Simulation summary

## antiperovskite La3AlN in Pm-3m
r²SCAN results
formation energy from the elements: -0.88 eV per atom

## rhombohedral Ca2PI in No. 166
r2SCAN+rVV10 results
formation energy from the elements: -1.65 eV per atom

## tetragonal TiAu2 in No. 139
GGA-PBE results
formation energy from the elements: -0.45 eV per atom

## tetragonal BaIr2Sn2 in No. 129
GGA-PBE results
formation energy from the elements: -0.41 eV per atom

## Rb2Zn3O4 in C2/c
r²SCAN results
formation energy from the elements: -1.56 eV per atom

## Th2Mo in I4/mcm
r2SCAN+rVV10 results
formation energy from the elements: 0.23 eV per atom

## monoclinic yttrium oxycarbonate in No. 15
r²SCAN results
formation energy from the elements: -3.09 eV per atom

## monoclinic Li2NiO3 in No. 12
r²SCAN results
formation energy from the elements: -1.67 eV per atom

## trigonal PbMnSbO6 in No. 149
r2SCAN+U results
formation energy from the elements: -1.57 eV per atom

## NiP in Cmc21
r²SCAN results
formation energy from the elements: -0.44 eV per atom

## Tl2ZnTe2 in P-4m2
HSE06+D3 results
formation energy from the elements: -0.29 eV per atom

## tetragonal TiTa4C5 in No. 87
r²SCAN results
formation energy from the elements: -0.79 eV per atom